First-principles data

crystal	system	method	remark	result
Sr3Ti2O7 in the Ruddlesden-Popper structure	(001) film at +2% biaxial strain, space group Fmm2	DD-PBE0 on r2SCAN+rVV10 geometries	not checked against measurements; functionals give different space groups	calculated band gap 3.7 eV
monoclinic P21/c phase of HfO2 with 3.12% uncompensated vacancies on the O sublattice	constrained to polar-phase (001) (ε_biaxial = 0%), own most stable orientation, Hf32O62 per cell	LDA	not checked against measurements	calculated band gap (counting any defect levels) 0.9 eV
perovskite-phase SrTiO3 with Hf occupying 6 of the Ti sites in 8 formula units	one quasirandom arrangement, vanishing stress tensor, sp. gr. P21	LDA	not checked against measurements	calculated band gap 3.0 eV
Gd-doped tetragonal (P42/nmc) ZrO2 with Gd on 6.25% of cation sites and compensating vacancies on 1.56% of O sites	epitaxially strained to the (111) plane of the polar phase at +1% biaxial strain, in its own lowest-energy orientation, single Zr30Gd2O63 SQS	LDA	not checked against measurements; 4f levels left out	calculated band gap (counting any defect levels) 3.9 eV
Ga:Hf0.5Zr0.5O2 in the antipolar Pbca phase, 6.25 cation% Ga, with compensating V_O on 1.56% of O sites	epitaxially strained to the (001) plane of the polar phase at -3% biaxial strain, in its own lowest-energy orientation, single Hf15Zr15Ga2O63 SQS	r2SCAN	not checked against measurements	calculated band gap (counting any defect levels) 4.1 eV
w-Al0.75Sc0.25N with 12.5% Hf and 4.17% compensating vacancies on the cation sublattice	0 GPa, one Al28Sc12Hf6N48 quasirandom supercell, lowest of the unconstrained ferroelectric switching paths found, 48 formula units	HSE06 on r2SCAN+rVV10 geometries	-	calculated band gap (at the transition state) 3.2 eV
B3 (zinc blende) Al0.83Sc0.17N with compensating vacancy fractions of 2.08% on the cation site and 2.08% on the N site	zero pressure, one Al39Sc8N47 SQS	PBEsol	the same calculation in HSE06 missed its lab check	calculated band gap (counting any defect levels) 0.6 eV
planar-constrained hexagonal h-AlN with 33.3% of the cations replaced by Gd	in-plane cell vectors of the wurtzite phase's (0001) plane scaled by -2% biaxial strain, one special quasi-random Al32Gd16N48 cell	HSE06 on r2SCAN+rVV10 geometries	this method missed its lab check; 4f levels left out	calculated band gap (counting any defect levels) 2.8 eV